β-Si3N4 [P63/m], interstitial H next to interstitial H, net spin 1 μB at charge -1 and 0 μB at charge -2, in a metastable form at charge -1; DFT-HSE06 (remark: one charge is never the lowest (negative U); the pair isn't bound at some charges); mass-weighted displacement ΔQ between charge states -1 and -2 1.37 amu^½ Å; largest atomic displacement between the -1 and -2 charge states 0.29 Å
vacancy on the Ga site near the interface of Al₂SiO₅ and GaN (0001), 0.8-Å depth in GaN relative to interface 1, (0001) (Ga-polar) GaN face adjoining Al₂SiO₅, bonded to 3 N plus 1 O atoms; DFT-HSE06 (remark: one site in one model; the defect moves or rebonds away from this site; includes a wider rearrangement of the stack; not converged with the cell's size; this method missed its lab check; includes rebonding); mass-weighted displacement ΔQ between charge states +3 and +1 17.9 amu^½ Å
monoclinic HfO₂ [P2₁/c], substitutional carbon impurity at the oxygen site complexed with a substitutional lanthanum impurity at the hafnium site, O site, CN = 3 (Hf), d_avg = 2.08 Å, M = 0 μB (q = +3), 1 μB (q = +2); DD-r2SCAN (remark: it has rearranged away from the named sites); mass-weighted displacement ΔQ between charge states +3 and +2 2.67 amu^½ Å; largest atomic displacement between the +3 and +2 charge states 0.19 Å
MgO [Fm-3m], Hg on Mg's site, net spin 1 μB at charge +1 and 0 μB at charge 0; DD-r2SCAN; mass-weighted displacement ΔQ between charge states +1 and 0 1.33 amu^½ Å; largest atomic displacement between the +1 and 0 charge states 0.12 Å
diamond cubic Si [Fd3̄m], substitutional germanium complexed with an interstitial nitrogen atom, net magnetization 1 μB (q = 0), 0 μB (q = -1), metastable geometry for q = 0; HISS; mass-weighted displacement ΔQ between charge states 0 and -1 2.49 amu^½ Å; largest atomic displacement between the 0 and -1 charge states 0.50 Å
wurtzite BeO [P6₃mc], substitutional fluorine impurity at the oxygen site, overall spin moment 1 μB when the defect charge is 0, 0 μB when it is -1; DFT-HSE06 (remark: one charge is never the lowest (negative U)); mass-weighted displacement ΔQ between charge states 0 and -1 2.54 amu^½ Å; largest atomic displacement between the 0 and -1 charge states 0.50 Å
sapphire (Al₂O₃), interstitial copper atom, overall spin moment 2 μB when the defect charge is +3, 1 μB when it is +2; DD-r2SCAN; mass-weighted displacement ΔQ between charge states +3 and +2 1.28 amu^½ Å; largest atomic displacement between the +3 and +2 charge states 0.12 Å
aluminum vacancy near the Al₂O₃/Al₀.₂₅Ga₀.₇₅N(0001) interface, d = 6.0 Å from interface 1 into Al₀.₂₅Ga₀.₇₅N, (0001) Ga-face of Al₀.₂₅Ga₀.₇₅N abutting Al₂O₃, NN: 4 N; DFT-HSE06 (remark: one site in one model; the defect moves or rebonds away from this site; this method missed its lab check; includes rebonding); mass-weighted displacement ΔQ between charge states +3 and 0 11.6 amu^½ Å
cubic Y₂O₃ [Ia3̄], substitutional nitrogen impurity at the oxygen site, overall spin moment 1 μB when the defect charge is +2, 0 μB when it is +1; DFT-r2SCAN (remark: one charge is never the lowest (negative U); the spin is unsure); mass-weighted displacement ΔQ between charge states +2 and +1 2.12 amu^½ Å; largest atomic displacement between the +2 and +1 charge states 0.12 Å
diamond-cubic Ge [Fd-3m], Pd on Ge's site, net spin 1 μB at charge -1 and 0 μB at charge -2; DFT-HSE06 (remark: the spin is unsure); mass-weighted displacement ΔQ between charge states -1 and -2 3.98 amu^½ Å; largest atomic displacement between the -1 and -2 charge states 0.22 Å
quartz-type GeO₂, substitutional aluminum impurity at the germanium site, overall spin moment 1 μB when the defect charge is 0, 0 μB when it is -1; HISS; mass-weighted displacement ΔQ between charge states 0 and -1 2.77 amu^½ Å; largest atomic displacement between the 0 and -1 charge states 0.20 Å
monoclinic ZrO₂ [P2₁/c], substitutional zinc impurity at the zirconium site, overall spin moment 1 μB when the defect charge is -1, 0 μB when it is -2; DFT-r2SCAN (remark: one charge is never the lowest (negative U)); mass-weighted displacement ΔQ between charge states -1 and -2 2.31 amu^½ Å; largest atomic displacement between the -1 and -2 charge states 0.19 Å
4H-SiC, substitutional scandium impurity at the silicon site complexed with a missing silicon atom, at the h site of Si and the k site of Si, spin moment 3 μB in charge state -2 and 2 μB in charge state -3; DFT-HSE06 (remark: the same atoms are lower as another defect; the spin is unsure; the pair isn't bound at some charges); mass-weighted displacement ΔQ between charge states -2 and -3 1.64 amu^½ Å; largest atomic displacement between the -2 and -3 charge states 0.20 Å
bixbyite Sc₂O₃, substitutional magnesium impurity at the scandium site, Sc site, CN = 6 (O), d_avg = 2.12 Å, M = 2 μB (q = +1), 1 μB (q = 0); DD-r2SCAN (remark: the same atoms are lower as another defect); mass-weighted displacement ΔQ between charge states +1 and 0 2.19 amu^½ Å; largest atomic displacement between the +1 and 0 charge states 0.22 Å
O monovacancy near the interface of HfO₂-capped, In-terminated InP(001), 1.2 Å into the amorphous HfO2 from interface 1, the upper cation-terminated (001) face of InP against HfO2, at a site bonded to 2 Hf + 1 In; DFT-HSE06 (remark: one site in one model; a nearby site is lower; a lower state of another sort isn't counted; a lower structure may be missing; this method missed its lab check; includes rebonding); mass-weighted displacement ΔQ between charge states +2 and 0 23.8 amu^½ Å
bixbyite In₂O₃ [Ia3̄], substitutional ruthenium impurity at the indium site, In site, CN = 6 (O), d_avg = 2.18 Å, M = 2 μB (q = +1), 1 μB (q = 0); HISS; mass-weighted displacement ΔQ between charge states +1 and 0 1.47 amu^½ Å; largest atomic displacement between the +1 and 0 charge states 0.14 Å
alpha-quartz SiO₂, oxygen divacancy, net magnetization 0 μB (q = 0), 1 μB (q = -1), metastable geometry for q = 0; DFT-r2SCAN; mass-weighted displacement ΔQ between charge states 0 and -1 3.71 amu^½ Å; largest atomic displacement between the 0 and -1 charge states 0.35 Å
interstitial O near the interface of amorphous HfO2 on amorphous InGaZnO4, 3.2 Å into the amorphous HfO2 from interface 2, bonded to 1 Hf + 1 O at charge +2, bonded to 1 Ga + 2 In + 1 Zn at charge -2; DFT-HSE06 (remark: one site in one model; a metastable level; the glass itself may hold the carrier; the defect moves or rebonds away from this site; not converged with the cell's size; its depth differs with its charge; this method missed its lab check; includes rebonding); mass-weighted displacement ΔQ between charge states -1 and -2 28.1 amu^½ Å
V_P near the interface of Al₂O₃ with the In-terminated (001) face of InP, 7.9 Å into the InP from interface 2, the lower cation-terminated (001) face of InP against Al2O3, at a site bonded to 4 In; DFT-HSE06 (remark: one site in one model; this method missed its lab check; includes rebonding); mass-weighted displacement ΔQ between charge states +3 and +1 20.0 amu^½ Å
ZB GaAs, substitutional beryllium impurity at the gallium site complexed with a missing arsenic atom, magnetic moment 1 μB in charge state +1 and 0 μB in charge state 0, metastable configuration in charge states +1 and 0; HISS (remark: one charge is never the lowest (negative U)); mass-weighted displacement ΔQ between charge states +1 and 0 9.54 amu^½ Å; largest atomic displacement between the +1 and 0 charge states 0.87 Å
B4 ZnO, substitutional bismuth impurity at the zinc site, overall spin moment 1 μB when the defect charge is +2, 0 μB when it is +1; DFT-HSE06; mass-weighted displacement ΔQ between charge states +2 and +1 1.64 amu^½ Å; largest atomic displacement between the +2 and +1 charge states 0.14 Å
HfZrO4 [Pc], W on Hf's site next to interstitial H, net spin 1 μB at charge 0 and 2 μB at charge -1, in a metastable form at charge -1; HISS; mass-weighted displacement ΔQ between charge states 0 and -1 4.61 amu^½ Å; largest atomic displacement between the 0 and -1 charge states 0.60 Å
HfSiO₄ [I4₁/amd], substitutional nitrogen impurity at the oxygen site, net magnetization 0 μB (q = +5), 1 μB (q = +4), metastable geometry for q = +4; DFT-HSE06 (remark: it has rearranged away from the named sites; the same atoms are lower as another defect; an unsure charge correction); mass-weighted displacement ΔQ between charge states +5 and +4 10.03 amu^½ Å; largest atomic displacement between the +5 and +4 charge states 1.30 Å